First-principles data

Task: estimate the r2SCANh result for Cu23ZnAs7PoS32 (space group Cm).
Answer: theoretical band gap 0.88 eV

Q: What does r²SCAN give for Sc<sub>4</sub>GeP<sub>2</sub>Se (space group P4/mmm)?
A: The theoretical band gap is 0.00 eV.

Task: estimate the r2SCAN0 result for TlLaSc7In7F48 (space group R3).
Answer: theoretical band gap 8.33 eV

Task: estimate the DD-RSH-CAM with spin-orbit coupling result for Ta<sub>2</sub>Sr<sub>2</sub>Rb<sub>3</sub>Cs<sub>2</sub>O<sub>8</sub>F<sub>3</sub> (space group C2).
Answer: theoretical band gap 7.76 eV